{"formula": "Ti₄NbVSi₄", "sg": "P4/m", "xc": "rMS-RPBEl", "formation energy [eV per atom]": -0.7}